First-principles data

Crystal	System	Theory	Remark	Segregation energy at the most stable site, relative to a substitutional site in bulk Cu (negative = favorable segregation) [eV]
solute Pd atom at the [1-10] symmetric tilt CSL boundary Σ27(115) in fcc Cu	one solute atom per 1.00 nm²	PBEsol	the same calculation in r2SCAN missed its lab check	-0.30